Calculations on a Bi<sub>Si</sub> center (site 1 of 2) in Ge<sub>3</sub>Si<sub>2</sub> (space group No. 119) (1 in 20) with HSE (remark: doubtful: it includes the strain energy of another functional's geometry) yield a substitutional energy of 1.68 eV. Calculations on a neutral V<sub>Ta</sub> center (site 2 of 3) in Ta<sub>3</sub>Mo intermetallic (space group No. 51) (32-atom cell) with SCAN+rVV10 yield a density of states N(E) averaged over approximately E<sub>F</sub> ± 0.4 eV of 0.910 states/eV per atom. With GGA-PBEsol, we obtain for BaPd<sub>2</sub>Ge (barium palladium germanide) (space group No. 194) (remark: without LO-TO splitting) a top zone-centre optical mode of 207 1/cm. Calculations on a Ge<sub>Ta</sub> center in M-YTaO<sub>4</sub> (1 in 4) with r²SCAN yield a net spin magnetic moment per cell of 1 Bohr magnetons and a maximum atom-resolved spin moment of 0.182 Bohr magnetons. Calculations on PtV<sub>2</sub>Te<sub>6</sub> (platinum vanadium telluride) (space group No. 12) with rVV10 yield a magnetic moment per atom of 0.30 μB/atom. With HSE, we obtain for Sc<sub>4</sub>In<sub>2</sub>O (scandium indium oxide) (space group No. 139) a density of states N(E) averaged over approximately E<sub>F</sub> ± 0.4 eV of 0.375 states/eV per atom. Calculations on La<sub>4</sub>PSe<sub>3</sub> (space group No. 139) with r²SCAN yield a cell parameter a of 6.093 Å, a lattice parameter c of 12.20 Å, a calculated density of 6.040 g/cm³, an avg. NN distance r<sub>NN</sub> of 3.005 Å and an avg. distance from Se to its 6 NNs of 3.061 Å. Calculations on HfSe2I2 (space group P-1) with r2SCAN+D3(BJ) yield a ΔE<sub>f</sub> of -1.12 eV per atom. Calculations on Sn<sub>4</sub>HfZr<sub>3</sub>S<sub>12</sub> (tin hafnium zirconium sulfide) (space group No. 6) with HSE (remark: doubtful: it includes the strain energy of another functional's geometry) yield a formation energy referenced to the Pnma phases of SnZrS<sub>3</sub> and SnHfS<sub>3</sub> of 0.155 meV per atom. With HSE, we obtain for Al2SiS (space group I-42d) a calculated width of the largest electronic gap close to E<sub>F</sub> of 1.750 eV and a calculated E<sub>LUMO</sub> − E<sub>HOMO</sub> of 1.750 eV. With DFT-LDA, we obtain for Na<sub>5</sub>BrI<sub>4</sub> (space group No. 139) a calculated min. direct gap of 3.337 eV. With GAM, we obtain for a sheet of MnAsSe<sub>4</sub> a vacuum work function of 5.14 eV. With TM, we obtain for IrRh8 (space group I4/mmm) a density of states N(E) averaged over approximately E<sub>F</sub> ± 0.4 eV of 1.315 states/eV per atom. With SOGGA, we obtain for a neutral Pd<sub>Se</sub> center in 1T-PdSe<sub>2</sub> (27-atom cell) a density of states N(E) averaged over approximately E<sub>F</sub> ± 0.4 eV of 0.409 states/eV per atom. Calculations on a Se<sub>Cl</sub> center (site 2 of 2) in Ti<sub>2</sub>HgCl<sub>4</sub> (titanium mercury chloride) (space group No. 2) (1 in 16) with rVV10 (remark: doubtful) yield a net spin magnetic moment per cell of 0.944 Bohr magnetons and a maximum atom-resolved spin moment of 0.381 Bohr magnetons. Calculations on a Se<sub>As</sub> center in chalcopyrite-ordered Ga<sub>2</sub>AsSb (1 in 8) with HSE yield a calculated width of the largest electronic gap close to E<sub>F</sub> of 0.730 eV and a calculated E<sub>LUMO</sub> − E<sub>HOMO</sub> of 0.000 eV. As measured, undoped GaAs0.5Sb0.5 (alloy, F-43m) has a band gap of 0.81 eV. Calculations on a neutral V<sub>Cr</sub> center in MnCr<sub>2</sub>WO<sub>8</sub> (manganese chromium tungsten oxide) (space group No. 65) (24-atom cell) with HSE (remark: not the ground state) yield a density of states N(E) averaged over approximately E<sub>F</sub> ± 0.4 eV of 0.005 states/eV per atom, a net spin magnetic moment per cell of 12 Bohr magnetons and a maximum atom-resolved spin moment of 2.852 Bohr magnetons. With GGA-PBEsol, we obtain for a (100) film of YSc<sub>2</sub>Sb<sub>3</sub> (yttrium scandium antimonide) (about 8 Å thick ({110} on the underlying cubic axes), with Lu for the outermost Y) an avg. NN distance r<sub>NN</sub> of 2.890 Å, a distance between the outermost atomic planes of 6.815 Å and a nearest-neighbour distance from a substitution site to the rest of the slab of 2.864 Å. Calculations on a sheet of Hf<sub>3</sub>Te<sub>2</sub> (hafnium telluride) (space group No. 139) (1 layer) with vdW-DF3-opt2 yield a vacuum work function of 4.25 eV. With r²SCAN, we obtain for a Pt<sub>Ni</sub> center in PdNiF<sub>6</sub> (palladium nickel fluoride) (space group No. 148) (1 in 4) (remark: doubtful) a substitutional energy of 3.02 eV. With GGA-PBEsol, we obtain for GaAl<sub>6</sub>As<sub>6</sub>Sb (space group No. 8) a calculated width of the largest electronic gap close to E<sub>F</sub> of 0.950 eV and a calculated E<sub>LUMO</sub> − E<sub>HOMO</sub> of 0.950 eV. With r2SCAN+SOC, we obtain for the (11-20) surface of Li2CaAg2P2 (space group R-3m) (10.6 Å film) a calculated min. direct gap of 0.381 eV. With DFT-LDA, we obtain for the (1 0 0) facet of Ba<sub>2</sub>PbF<sub>6</sub> (barium lead fluoride) (space group No. 71) (6.4 Å film) (remark: doubtful: it includes the strain energy of another functional's geometry) a surface formation energy of 0.65 J m-2. Calculations on a Pd<sub>Ni</sub> center (site 2 of 3) in Pt<sub>5</sub>Ni<sub>7</sub> intermetallic (space group No. 12) (1 in 21) with SevenNet-0 (machine-learned potential) yield a substitutional energy of -0.04 eV.